Calculated properties

PBE predicts that tetragonal Al2CuCo [#123] (at 6 GPa) (remark: doubtful) has a maximum spin magnetic moment on a single atom of 0.328 Bohr magnetons. r²SCAN predicts that tetragonal Cr2La2SrO7 [#139] has a maximum spin magnetic moment on a single atom of 2.750 Bohr magnetons.